With r2SCAN meta-GGA, we obtain for the (112) surface plane of Ca3MoO6 (space group P2_1/c) an ionisation energy of 5.68 eV.
With r2SCAN+rVV10, we obtain for the (11-20) surface plane of ZnAlAsTe (space group R3m) an ionisation energy of 5.44 eV.
Calculations on the (100) surface plane of tungsten(II) chloride (WCl2) (space group Cmce) with r2SCAN meta-GGA yield an ionisation energy of 6.87 eV.
Calculations on the (010) surface plane of BaZn2O3 (space group Cmc2_1) with r2SCAN meta-GGA yield an ionisation energy of 4.74 eV.
Calculations on the (010) surface of Cs2LiAsO4 (space group Cmc21) with r2SCAN meta-GGA yield an ionisation energy of 4.19 eV.
Calculations on the (010) surface of Ag2ZnIn2S5 (space group Cm) with r2SCAN meta-GGA yield an ionisation energy of 5.64 eV.
With r2SCAN meta-GGA, we obtain for the (11-24) surface plane of BaAuSb (space group P6_3/mmc) an ionisation energy of 3.50 eV.
Calculations on the (001) surface plane of CuHg2AlTe4 (space group I-42m) with r2SCAN meta-GGA yield an ionisation energy of 4.95 eV.
Calculations on the (001) surface plane of Zn2Sn2As3N (space group C2) with r2SCAN meta-GGA yield an ionisation energy of 5.02 eV.
Calculations on the (11-2) surface plane of Hf3SnO8 (space group P-1) with r2SCAN meta-GGA yield an ionisation energy of 6.77 eV.
With r2SCAN meta-GGA, we obtain for the (10-1) surface plane of Sr2Cu2HfS5 (space group C2/m) an ionisation energy of 4.75 eV.
With r2SCAN meta-GGA, we obtain for the (010) surface of SrCoGe2O6 (space group C2/c) an ionisation energy of 5.21 eV.
With r2SCAN+rVV10, we obtain for the (11-22) surface plane of Mg4Sb2O9 (space group P-3c1) an ionisation energy of 5.54 eV.
With r2SCAN meta-GGA, we obtain for the (001) surface plane of holmium pyrogermanate (Ho2Ge2O7) (space group P4_12_12) (remark: 4f levels left out) an ionisation energy of 6.04 eV.
Calculations on the (10-14) surface plane of Pb2TeS (space group R-3m) with r2SCAN meta-GGA yield an ionisation energy of 4.68 eV.
Calculations on the (001) surface plane of lanthanum pentaphosphide (LaP5) (space group P2_1/m) with r2SCAN meta-GGA yield an ionisation energy of 3.61 eV.
With r2SCAN meta-GGA, we obtain for the (001) surface of K3Mg2F7 (space group I4/mmm) an ionisation energy of 6.78 eV.
With r2SCAN meta-GGA, we obtain for the (0001) surface plane of SrSnTeO6 (space group P312) an ionisation energy of 4.90 eV.
Calculations on the (10-10) surface plane of BaIn2P2 (space group P6_3/mmc) with r2SCAN+rVV10 yield an ionisation energy of 3.14 eV.
With r2SCAN+rVV10, we obtain for the (010) surface of ZnInAsTe (space group Pmn21) an ionisation energy of 5.20 eV.
With r2SCAN meta-GGA, we obtain for the (111) surface plane of barium orthoplumbate (Ba2PbO4) (space group Pbam) an ionisation energy of 3.97 eV.
Calculations on the (011) surface of CaAl2Se4 (space group Cccm) with r2SCAN meta-GGA yield an ionisation energy of 6.56 eV.
With r2SCAN+rVV10, we obtain for the (116) surface plane of Zn3TeS2 (space group I-4m2) an ionisation energy of 5.78 eV.
With r2SCAN+rVV10, we obtain for the (001) surface plane of HgCdTe2 (space group P-4m2) an ionisation energy of 5.47 eV.
With r2SCAN meta-GGA, we obtain for the (10-11) surface plane of CaAs2O6 (space group P-31m) an ionisation energy of 7.39 eV.
With r2SCAN meta-GGA, we obtain for the (001) surface plane of Rb4Ca3F10 (space group I4/mmm) an ionisation energy of 6.87 eV.
Calculations on the (101) surface plane of BaZrTe3 (space group Pnma) with r2SCAN meta-GGA yield an ionisation energy of 4.80 eV.
With r2SCAN meta-GGA, we obtain for the (01-12) surface plane of CaNiF6 (space group R-3) (no spin) an ionisation energy of 9.30 eV.
With r2SCAN+rVV10, we obtain for the (010) surface of Na3Fe4CrO9 (space group C2/c) an ionisation energy of 3.92 eV.
Calculations on the (001) surface plane of Ir2SbO6 (space group C2/m) with r2SCAN+rVV10 yield an ionisation energy of 4.82 eV.
With r2SCAN+rVV10, we obtain for the (101) surface plane of KBaVO4 (space group Pnma) an ionisation energy of 5.43 eV.
With r2SCAN meta-GGA, we obtain for the (001) surface of Ba2ErO3Br (space group P4/nmm) (remark: 4f levels left out) an ionisation energy of 6.36 eV.